Calculated properties

Calculations on the (110) face of Hf3Zr2N4 [C2/m] (t_film = 6.0 Å) with r2SCAN yield an average nearest-neighbor distance ⟨dNN⟩ of 2.084 Å, a geometric slab thickness excluding atomic radii of 5.302 Å and a closest atom–atom distance of 1.989 Å.
Calculations on the (010) face of La3FeAu [C2/m] (t_film = 7.7 Å) with r2SCAN yield an average nearest-neighbor distance ⟨dNN⟩ of 2.671 Å, a geometric slab thickness excluding atomic radii of 7.557 Å and a closest atom–atom distance of 2.224 Å.
Calculations on the (110) surface of BaZn2 [Imma] (6.3 Å film) with PBEsol yield an average nearest-neighbor distance ⟨dNN⟩ of 2.771 Å, a geometric slab thickness excluding atomic radii of 4.888 Å and a closest atom–atom distance of 2.549 Å.
With PBEsol, we obtain for the (100) surface of Sr2RuCuO6 [I4/m] (7.9 Å film) an average nearest-neighbor distance ⟨dNN⟩ of 1.957 Å, a geometric slab thickness excluding atomic radii of 8.193 Å and a closest atom–atom distance of 1.707 Å.